Computed values

B2 LiMg in Pm$\bar{3}$m | vdW-DF | electronic density of states near the Fermi level (within about 0.4 eV): 0.409 states/eV per atom | VRH shear modulus G: 18.20 GPa | E$_{Hill}$: 44.03 GPa | elastic stiffness coefficient c$_{11}$: 35.37 GPa | elastic stiffness coefficient c$_{12}$: 20.23 GPa | elastic stiffness coefficient c$_{44}$: 32.28 GPa
C2 Si1 Ta1 in P6$_3$mc | PBE | electronic density of states near the Fermi level (within about 0.4 eV): 0.335 states/eV per atom
Ta4Nb2C3N3 in P-62m, 1 + 1 superlattice | r2SCAN+rVV10 | electronic density of states near the Fermi level (within about 0.4 eV): 0.477 states/eV per atom
HfVO$_4$ (hafnium vanadium oxide) in P$\bar{4}$2$_1$m, superlattice with 2/2 periodicity | LAK | electronic density of states near the Fermi level (within about 0.4 eV): 0.338 states/eV per atom | degree of spin polarisation around E$_F$: 100 % | largest atomic spin magnetic moment: 1.074 μ_B
TaNbN$_2$ (tantalum niobium nitride) in P$\bar{6}$m2 | MS2 | electronic density of states near the Fermi level (within about 0.4 eV): 0.076 states/eV per atom
ZrN (zirconium nitride) in P6$_3$/mmc | PBE | electronic density of states near the Fermi level (within about 0.4 eV): 0.367 states/eV per atom
Nb1 S2 Se2 W1 in Pm, superlattice with 2/2 periodicity | PBE+D3(BJ) | electronic density of states near the Fermi level (within about 0.4 eV): 0.357 states/eV per atom
Ba3SrBi2 in Immm | WC | electronic density of states near the Fermi level (within about 0.4 eV): 0.529 states/eV per atom
AuSn$_2$Sb$_2$ (gold tin antimonide) in Aea2, superlattice with 1/1 periodicity | PBE (remark: doubtful) | electronic density of states near the Fermi level (within about 0.4 eV): 0.485 states/eV per atom
C1 Hf1 N1 Zr1 in C2/m, superlattice with 1/1 periodicity | PBEsol | electronic density of states near the Fermi level (within about 0.4 eV): 0.235 states/eV per atom
Zr$_2$CSe MAX phase in P6$_3$/mmc | rSCAN | electronic density of states near the Fermi level (within about 0.4 eV): 0.233 states/eV per atom
MoWB4 in P-6m2, 2 + 2 superlattice | r²SCAN | electronic density of states near the Fermi level (within about 0.4 eV): 0.246 states/eV per atom
VMoSSeTe2 in P3m1, 1 + 1 superlattice | PBEsol | electronic density of states near the Fermi level (within about 0.4 eV): 0.367 states/eV per atom | degree of spin polarisation around E$_F$: -21.79 % | largest atomic spin magnetic moment: 0.679 μ_B
TaWSe4 in P-6m2 | LDA | electronic density of states near the Fermi level (within about 0.4 eV): 0.370 states/eV per atom
A15 Nb3Sn in Pm-3n | PBE (remark: doubtful) | electronic density of states near the Fermi level (within about 0.4 eV): 1.094 states/eV per atom
PdNiGe$_2$ (palladium nickel germanide) in Pmn2$_1$ | LDA | electronic density of states near the Fermi level (within about 0.4 eV): 0.331 states/eV per atom
Ta$_2$NbVC$_4$ (tantalum niobium vanadium carbide) in P$\bar{6}$m2, superlattice with 2/2 periodicity | AM05 | electronic density of states near the Fermi level (within about 0.4 eV): 0.806 states/eV per atom | largest atomic spin magnetic moment: 0.006 μ_B
CsCl-type CrFe, superlattice with 1/1 periodicity | r²SCAN (remark: doubtful) | electronic density of states near the Fermi level (within about 0.4 eV): 0.597 states/eV per atom | degree of spin polarisation around E$_F$: 44.77 % | largest atomic spin magnetic moment: 2.901 μ_B
Mo1 S2 Se1 Te1 V1 in P3m1, superlattice with 1/1 periodicity | LDA | electronic density of states near the Fermi level (within about 0.4 eV): 0.440 states/eV per atom | largest atomic spin magnetic moment: 0.006 μ_B | degree of spin polarisation around E$_F$: -17.85 %
Hf2 S1 Se1 Te2 in P3m1 | LDA | electronic density of states near the Fermi level (within about 0.4 eV): 0.233 states/eV per atom
MnFeNi$_2$ intermetallic in I$\bar{4}$m2 | PBEsol (remark: not the ground state) | electronic density of states near the Fermi level (within about 0.4 eV): 1.562 states/eV per atom | degree of spin polarisation around E$_F$: 4.71 % | largest atomic spin magnetic moment: 0.900 μ_B
NiPtFe2 in P4/mmm, 1 + 1 superlattice | MS2 | electronic density of states near the Fermi level (within about 0.4 eV): 0.628 states/eV per atom | degree of spin polarisation around E$_F$: -45.41 % | largest atomic spin magnetic moment: 2.859 μ_B
Hf1 S1 Te1 in P3m1 | revPBE | electronic density of states near the Fermi level (within about 0.4 eV): 0.215 states/eV per atom
ZrSnSe$_4$ (zirconium tin selenide) in Cmmm | SCAN | electronic density of states near the Fermi level (within about 0.4 eV): 0.179 states/eV per atom
Ru$_2$Cu intermetallic in P$\bar{3}$m1 | r²SCAN | electronic density of states near the Fermi level (within about 0.4 eV): 0.992 states/eV per atom
Co4NiCu3 in P2 | PBE | electronic density of states near the Fermi level (within about 0.4 eV): 1.059 states/eV per atom | degree of spin polarisation around E$_F$: -67.93 % | largest atomic spin magnetic moment: 1.705 μ_B
FePt$_2$Ni intermetallic in Pmmm | LDA | electronic density of states near the Fermi level (within about 0.4 eV): 1.210 states/eV per atom | degree of spin polarisation around E$_F$: -8.60 % | largest atomic spin magnetic moment: 2.781 μ_B
Re$_3$Ir intermetallic in I4/mmm | r²SCAN | electronic density of states near the Fermi level (within about 0.4 eV): 0.725 states/eV per atom
Ge1 Se4 Sn1 in P$\bar{3}$m1, superlattice with 1/1 periodicity | r2SCAN+rVV10 | electronic density of states near the Fermi level (within about 0.4 eV): 0.162 states/eV per atom
Ge1 Si1 Ti1 in F222 | revPBE | electronic density of states near the Fermi level (within about 0.4 eV): 0.376 states/eV per atom
WGaB (tungsten gallium boride) in Cmcm | PBE | electronic density of states near the Fermi level (within about 0.4 eV): 0.215 states/eV per atom
hexagonal tricobalt nitride | PBEsol | electronic density of states near the Fermi level (within about 0.4 eV): 1.246 states/eV per atom | degree of spin polarisation around E$_F$: -43.35 % | largest atomic spin magnetic moment: 0.835 μ_B